| Formula | Symmetry | System | Functional | Theoretical Eg (direct) [eV] |
|---|---|---|---|---|
| Ba2SrO3 | Immm, #71 | -1.5% uniaxial strain along [010] | r²SCAN+D3(BJ)-ATM | 2.427 |